{"formula": "ZrTi2V2N5", "sg": "I4/mmm", "case": "(001) surface, 10.6 Å film", "xc": "r2SCAN+SOC", "remark": "doubtful: it includes the strain energy of another functional's geometry", "specific surface energy [J/m^2]": 1.31}